formula & space group & case & theory & remark & result \\
\hline
Hf6GaBi2 & P-62m & - & PBEsol & - & lowest optical phonon at the zone centre (negative if imaginary) 71.65 cm⁻¹ \\
TiCu$_8$ & I4/mmm, no. 139 & silver-on-copper substitution (next to 10 Cu and 2 Ti), site fraction 1/24 & HSE06 & - & density of states within about 0.4 eV of the Fermi level 0.465 states/eV per atom \\
Nb2W3Mo6 & C2/m & (100) surface, 14.2 Å film & PBEsol & - & work function 4.05 eV \\
Ga$_4$BP$_4$Sb & R3m, no. 160 & - & MACE-MPA-0 (machine-learned potential) & without LO-TO splitting & top optical phonon 462 cm-1 \\
Ba2TiRuO6 & P4/mmm & - & HSE06 & - & density of states within about 0.4 eV of the Fermi level 0.098 states/eV per atom; spin polarisation near the Fermi level -98.03 %; largest spin moment on one atom 1.125 μB \\
Ni$_3$GeSi(11$\bar{2}$0) slab & P$\bar{6}$m2, no. 187 & 9.5 Å thick film & r²SCAN+rVV10 & - & density of states within about 0.2 eV of the Fermi level 0.561 states/eV per atom \\
Tl$_6$AsPO$_8$ & P3, no. 143 & - & r2SCAN & - & mean electron mass 0.41 m_e \\
Ge$_5$Si$_7$ & P2, no. 3 & neutral germanium-site vacancy (site 3 of 3), supercell of 48 atoms & r2SCAN & - & theoretical gap between filled and empty levels 0.000 eV \\